{"compound": "Zn3S2Se", "space_group": "P6_3mc, hexagonal", "system": "at 2 gigapascals", "method": "B3PW91", "calculated smallest direct gap [eV]": 3.267}